{"compound": "orthorhombic SbF₃", "space_group": "Ama2, no. 40", "system": "at 1.5 GPa", "method": "GW (G0W0@PBEsol)", "calculated direct band gap [eV]": 7.255}
{"compound": "rhombohedral ZnAl₄P₄S", "space_group": "R3m, no. 160", "system": "on the lattice of ZnGa4P4S", "method": "vdW-DF-C09", "calculated direct band gap [eV]": 2.278}
{"compound": "rhombohedral ordered CdS₀.₂₅Se₀.₂₅Te₀.₅", "space_group": "R3m, no. 160", "method": "B3LYP+SOC", "calculated direct band gap [eV]": 0.823}
{"compound": "orthorhombic K₂PtSe₂", "space_group": "Cmc2₁, no. 36", "system": "on the lattice of K2PtS2", "method": "PBE0-1/3+SOC", "calculated direct band gap [eV]": 3.876}
{"compound": "rhombohedral BaTiO₃", "system": "-2.4% uniaxial strain along [1-100], other dimensions held", "lab value": "unstrained BaTiO3 (P4mm): smallest direct gap = 3.05 eV (298 K, optical absorption)", "method": "PBEsol", "calculated direct band gap [eV]": 2.214}
{"compound": "trigonal AcScTeO₆", "space_group": "P312, no. 149", "system": "+2% uniaxial strain along [0001], other dimensions held", "method": "r²SCAN", "calculated direct band gap [eV]": 3.628}
{"compound": "cubic Cs₂NaInH₆", "space_group": "Fm-3m, no. 225", "method": "WC", "calculated direct band gap [eV]": 1.562}
{"compound": "Sr2ScNbO6", "space_group": "C2/m", "system": "+1.2% shear strain between [001] and [010]", "method": "SCAN0", "calculated direct band gap [eV]": 5.668}